Calculated properties

Ta6CN5 in P-6m2, hexagonal
functional: optB88-vdW
E_form: -1.2 eV per atom

CrAuSe2 in R3m, rhombohedral
functional: DFT (LDA)
remark: doubtful: it includes the strain energy of another functional's geometry
E_form: -0.1 eV per atom

Sc8Zr2MgZn in I4/mmm
functional: DFT-PBEsol
E_form: 0.0 eV per atom

Ga4MgSr in P6/mmm, hexagonal
functional: DFT (r2SCAN)
E_form: -0.4 eV per atom

InCuSSe in Cc, monoclinic
functional: LAK
remark: doubtful: it includes the strain energy of another functional's geometry
E_form: -0.7 eV per atom

Al2Ga4BP7 in R3m, rhombohedral
functional: DFT (r2SCAN)
E_form: -0.5 eV per atom

ordered In0.6Al0.4P0.6Sb0.4 in R3m, rhombohedral
functional: DFT (LDA)
remark: doubtful: it includes the strain energy of another functional's geometry
E_form: -0.2 eV per atom

InRu2Zr in Fm-3m, cubic
functional: PET-OMat-S (machine-learned potential)
E_form: -0.4 eV per atom

ScInGaAl in Pmmm
functional: SevenNet-l3i5 (machine-learned potential)
E_form: -0.4 eV per atom

TlGaF6 in R-3, rhombohedral
functional: hybrid DFT (HSE06)
E_form: -2.3 eV per atom

Pd3Ti2 in C2/m, monoclinic
functional: r2SCAN+D3(BJ)
remark: doubtful: it includes the strain energy of another functional's geometry
E_form: -0.6 eV per atom

IrNb in P2/m, monoclinic
functional: hybrid DFT (HSE06)
E_form: -0.6 eV per atom

Al3RuNb2 in R-3m, rhombohedral
functional: hybrid DFT (HSE06)
E_form: -0.6 eV per atom

CuPtYLa in Amm2, orthorhombic
functional: optPBE-vdW
E_form: -0.8 eV per atom

Si4CGe3 in P-4m2, tetragonal
functional: rev-vdW-DF2
E_form: 0.3 eV per atom

AlCd4 in Immm, orthorhombic
functional: optPBE-vdW
E_form: 0.1 eV per atom